Simulation summary

Task: estimate the DFT-PBEsol result for tetragonal Ag2HgSiSe4 in No. 121.
Answer: calculated energy gap 0.00 eV

Task: estimate the DFT-r2SCAN result for orthorhombic Ba2ThS4 in No. 55.
Answer: formation energy per atom -2.42 eV/atom

Q: What does r²SCAN+U give for tavorite-type LiCr(PO4)F (remark: the magnetic order is undecided)?
A: The total magnetic moment per atom is 0.38 μB/atom.

Q: What does DFT-HSE06 give for monoclinic Li4Sr3Ge2N6 in No. 12?
A: The calculated smallest direct gap is 3.62 eV and the calculated Eg^SOC is 3.39 eV.

Task: estimate the r²SCAN+rVV10 result for TiV2O4 in Fd-3m.
Answer: total magnetic moment per atom 0.00 μB/atom

Q: What does r²SCAN+rVV10, against HSE06's band edges give for an interstitial Na atom in monoclinic Pb2Ti3O8 in No. 12?
A: The depth of the donor charge transition level from the CBM is 0.30 eV and the min(ET − EV, EC − ET) for the deepest defect level is 0.30 eV.

Q: What does DFT-r2SCAN give for monoclinic LiAgGa2S4 in No. 7?
A: The average volume per atom is 20.8 A^3/atom.

Task: estimate the r²SCAN+rVV10 result for tetragonal Y5Rh2Bi in No. 140.
Answer: G-modulus 20 GPa and elastic modulus 53 GPa